First-principles data

InP (F-43m), ordered alloy with Bi on 1 of 8 P sites, neutral In8P7Bi cell of symmetry F-43m by GGA-PBEsol -> mean lattice constant a (of the host's cell) 5.983 Å
Ge (Fd-3m), ordered alloy with C on 1 of 16 Ge sites, neutral Ge15C cell of symmetry F-43m by r²SCAN -> mean lattice constant a (of the host's cell) 5.555 Å
tungsten (W) (Im-3m, No. 229), ordered alloy formed by replacing 1 out of every 16 W atoms with S, neutral W15S cell of symmetry P4mm by r²SCAN -> mean lattice constant a (of the host's cell) 3.167 Å, mean lattice constant b (of the host's cell) 3.164 Å, mean lattice constant c (of the host's cell) 3.164 Å
GaAs (F-43m), ordered alloy with Mn on 1 of 8 Ga sites, neutral Ga7MnAs8 cell of symmetry F-43m by RPBE -> mean lattice constant a (of the host's cell) 5.803 Å